First-principles data

transition-state theory on rev-vdW-DF2//r2SCAN+rVV10 predicts that the reaction BuSH → SBu* + H* (by S-H scission, opening one of the surface's Si-O bonds; BuSH = butanethiol) on amorphous SiO2 with 4.1 Si-CH3 per nm² (1.45 nm² cell, gas at 10 Pa) (remark: this method missed its lab check on sticking probabilities; may include the release of crowding strain; one patch of a glass that a learned potential made; the product can fall back, so it assumes a further step that takes 1 s; the slab may have a lower form) has a log10 of net reaction events per site per second at 150 °C, disregarding competing reactions of -15.4, a log10 of net reaction events per site per second at 250 °C, disregarding competing reactions of -15.2, a log10 of net reaction events per site per second at 350 °C, disregarding competing reactions of -15.0 and a log10 of net reaction events per site per second at 450 °C, disregarding competing reactions of -14.9.